First-principles data

r2SCAN predicts that RbBaZrNbO6 (P4_2/mmc, no. 131) has an electronic permittivity by r2SCAN of 4.92. r2SCAN gives Ca5Cu2Ga2As4S2 (R3m) an electronic permittivity by r2SCAN of 10.04. r2SCAN predicts that CdSnSe2 (Pnma, no. 62) has an electronic permittivity by r2SCAN of 8.81. r2SCAN predicts that Ca2Hf3O8 (C2/m, no. 12) has an electronic permittivity by r2SCAN of 3.60. r2SCAN gives BeSi34B2C36 (Cm, no. 8) an electronic permittivity by r2SCAN of 6.71. r2SCAN gives Sr2La2Sc2O7S (Cmmm, no. 65) an electronic permittivity by r2SCAN of 4.30. r2SCAN gives NaBiTi2O6 (I4mm) an electronic permittivity by r2SCAN of 4.99. r2SCAN gives Cs2PdTe2 (Immm) an electronic permittivity by r2SCAN of 6.55. r2SCAN predicts that MgAlSbTe (Pca2_1, no. 29) has an electronic permittivity by r2SCAN of 7.18. r2SCAN predicts that GaAlSb2 (I-42d, no. 122) has an electronic permittivity by r2SCAN of 12.18. r2SCAN predicts that CsTl3F4 (Pm, no. 6) has an electronic permittivity by r2SCAN of 3.58. r2SCAN predicts that ThAgAsO (P4/nmm) has an electronic permittivity by r2SCAN of 13.17. r2SCAN gives AgCuGaBS4 (I-4, no. 82) an electronic permittivity by r2SCAN of 7.22. r2SCAN predicts that KCu3Se2 (P-3m1, no. 164) has an electronic permittivity by r2SCAN of 5.67. r2SCAN gives Ti12GeW2O32 (C2, no. 5) an electronic permittivity by r2SCAN of 6.27. r2SCAN predicts that Na2W2O7 (Cmce) has an electronic permittivity by r2SCAN of 3.09. r2SCAN predicts that MgGeO3 ilmenite has an electronic permittivity by r2SCAN of 3.36. r2SCAN predicts that Cs2ZrSnTe4 (P2/c, no. 13) has an electronic permittivity by r2SCAN of 10.07. r2SCAN predicts that CuGaSiTe4 (I-4, no. 82) has an electronic permittivity by r2SCAN of 11.25. r2SCAN gives SnF2 (Pbcn, no. 60) an electronic permittivity by r2SCAN of 2.75. r2SCAN predicts that Mg4TaNbN6 (C2) has an electronic permittivity by r2SCAN of 7.83. r2SCAN predicts that InCrNbO7 (P3, no. 143) has an electronic permittivity by r2SCAN of 4.56. r2SCAN predicts that Sr3Ta4O12F2 (R-3m, no. 166) has an electronic permittivity by r2SCAN of 4.17. r2SCAN predicts that MgSnO3 (P-31c, no. 163) has an electronic permittivity by r2SCAN of 3.61. r2SCAN gives NaAlO2 (Cm) an electronic permittivity by r2SCAN of 2.51. r2SCAN gives InSnBr4 (C2/m, no. 12) an electronic permittivity by r2SCAN of 4.26. r2SCAN gives Ca2WTeO8 (P2, no. 3) an electronic permittivity by r2SCAN of 3.69. r2SCAN gives CuTaS3 (Pnma, no. 62) an electronic permittivity by r2SCAN of 10.51. r2SCAN predicts that Ti2RuIr2GeSi (Cc, no. 9) has an electronic permittivity by r2SCAN of 24.62. r2SCAN predicts that BaTa2O6 (Pmma, no. 51) has an electronic permittivity by r2SCAN of 4.63. r2SCAN predicts that Tl3SrHgTa3O14 (R-3m, no. 166) has an electronic permittivity by r2SCAN of 5.99. r2SCAN predicts that Sr3Ge2Sb4 (P2_1/c, no. 14) has an electronic permittivity by r2SCAN of 11.63.